HSE06 predicts that AlInGa2Sb4 (#6) (remark: doubtful: it includes the strain energy of another functional's geometry) has an E$_{mix}$ (ref. InGaSb$_2$ and AlGaSb$_2$, both Pmn21) of 2.773 meV per atom.